Computed values

LAK ΔSCF on r²SCAN geometries run on amorphous phase of InGaZnO4 (3 K/ps quench), O atom (neighbours Ga at 1.84 Å (which has 4 O), In at 2.10 Å (6 O), In at 2.12 Å (5 O); 2.5 Å from the defect) at interstitial H (charge -1; as H on metal; nearest metals Zn at 1.8 Å, In at 2.0 Å, In at 2.4 Å, Ga at 2.7 Å and Ga at 2.7 Å) (remark: not checked against measurements; a learned potential made the glass; usually not the lowest form at this charge; without the cell's charged background, about 0.2 eV higher per unit of positive charge) finished: O 1s XPS binding energy shift vs. the mean over O atoms in the defect-free film = -0.31 eV
PBEsol ΔSCF on HSE06+D3(BJ) geometries run on HfO2 (amorphous) on MoS2 (monolayer), O atom (bonded to 5 Hf at 2.10 to 2.71 Å; 4.4 Å from the defect's centre; 4.7 Å into the amorphous HfO2 from the interface) at an O vacancy (charge +2; 2.1 Å into the amorphous HfO2 from the interface) in a stack (remark: atoms' shifts narrowly missed their lab check; one small model of the interface) finished: ΔEB(O 1s) referenced to the average line position inside the a-HfO2 layer without the defect = 0.12 eV, initial-state term of the O 1s XPS chemical shift, measured from the mean peak position within the amorphous HfO2 layer of the model without the defect = 0.32 eV, final-state relaxation component of the oxygen 1s photoemission shift from the average line inside the amorphous HfO2 before the defect is introduced = -0.20 eV